Simulation summary

zinc-blende BN, Si on the B site next to Si on the B site, net charge 0 e | r2SCAN (remark: such values missed their lab check, which had only other elements) | initial-state B 1s core-level shift (CLS) in binding energy vs. pristine bulk, mean over 2 atoms 2.2 Å from the defect centre 0.34 eV | initial-state B 1s core-level shift (CLS) in binding energy vs. pristine bulk, mean over 4 atoms 2.9 Å from the defect centre 0.10 eV | B 1s initial-state CLS (binding-energy scale, perfect-crystal reference) of one atom at a distance of 3.4 Å from the defect centre 0.01 eV